Calculated properties

GGA-PBEsol run on ordered NiGe0.5Si0.5 (space group P21/m), +2% biaxial strain in the (001) plane (remark: doubtful) finished: elastic strain energy = 8.305 meV atom⁻¹